First-principles data

Crystal; Method; Remark; Diffusion barrier of interstitial C along [3-2-1] [eV]; Diffusion barrier of interstitial C along [14-5] [eV]
C diffusion along the Σ7 (111) twist grain boundary in fcc Cu; RPBE; the same calculation in r2SCAN missed its lab check; 0.70; 0.70